First-principles data

MACE-MPA-0 (machine-learned potential) gives Cu5Hg (space group Cmmm, #65) a lowest zone-center optical phonon frequency (negative if imaginary) of 79.74 cm-1.
r²SCAN+D3(BJ) predicts that Mo2SSe3 (space group P3m1) (+3% biaxial strain in the (0001) plane, other dimensions held) has a lowest zone-center optical phonon frequency (negative if imaginary) of 23.93 cm-1.
MACE-MPA-0 (machine-learned potential) predicts that Ge6Se5Te (space group C2/m, #12) has a lowest zone-center optical phonon frequency (negative if imaginary) of -49.88 cm-1.
SevenNet-l3i5 (machine-learned potential) predicts that Co7Mo (space group P-6m2, #187) has a lowest zone-center optical phonon frequency (negative if imaginary) of 87.04 cm-1.
SevenNet-0 (machine-learned potential) gives OTi2Zr2 (space group P4/mmm, #123) a lowest zone-center optical phonon frequency (negative if imaginary) of 93.93 cm-1.
DFT (LDA) predicts that PbTe2Zn (space group R3m, #160) (ε_biax = -2% in the (0001) plane) has a lowest zone-center optical phonon frequency (negative if imaginary) of 20.45 cm-1.
DFT-HSE06 gives AsGeZr3 (space group Cmcm, #63) a lowest zone-center optical phonon frequency (negative if imaginary) of 81.18 cm-1.
MACE-MPA-0 (machine-learned potential) gives Ni3Ti (space group Fm-3m, #225) a lowest zone-center optical phonon frequency (negative if imaginary) of 153.9 cm-1.
PET-OMat-S (machine-learned potential) predicts that NpPt (space group Cmcm, #63) has a lowest zone-center optical phonon frequency (negative if imaginary) of 51.12 cm-1.
GAM predicts that NiRhAl2 (space group Fm-3m) has a lowest zone-center optical phonon frequency (negative if imaginary) of 181.7 cm-1.
MACE-MPA-0+D3(BJ) (machine-learned potential) predicts that Ga2S2Se3 (space group Cm, #8) has a lowest zone-center optical phonon frequency (negative if imaginary) of -122.8 cm-1.
SevenNet-l3i5 (machine-learned potential) predicts that Mo5Nb2 (space group I4/mmm, #139) has a lowest zone-center optical phonon frequency (negative if imaginary) of 65.08 cm-1.